Calculated properties

rVV10 predicts that rhombohedral Zr3VTe8 in R-3m has a D(E) averaged from about 0.4 eV below to about 0.4 eV above E_F of 0.507 states/eV per atom, a spin polarisation of the electronic states near the Fermi level of 42.05 % and a largest local magnetic moment (spin contribution) of 1.670 μ_B.
r2SCAN gives a neutral W vacancy (VW) in orthorhombic TiNbWRu in Pmmm (32-atom cell) a D(E) averaged from about 0.4 eV below to about 0.4 eV above E_F of 0.649 states/eV per atom.
PBEsol predicts that the neutral Ge self-interstitial (Ge_{i}) in tetragonal HfNiGe2 in P4/nmm (32-atom cell) has a D(E) averaged from about 0.4 eV below to about 0.4 eV above E_F of 0.561 states/eV per atom.
r2SCAN gives a neutral Pd antisite on the Cu site (PdCu) in tetragonal PdCuAsO in P4/nmm (32-atom cell) a D(E) averaged from about 0.4 eV below to about 0.4 eV above E_F of 0.548 states/eV per atom.